1. bare, siloxane-bridged (0001) surface of α-quartz SiO₂, reaction WF6 → WF5* + F* (dissociative adsorption), 1.44 nm² supercell: r2SCAN+rVV10 TS bond length of the new W-O bond 1.95 Å, TS bond length of the new F-Si bond 1.62 Å, TS bond length of the scissile W-F bond 2.71 Å, TS bond length of the scissile O-Si bond 2.33 Å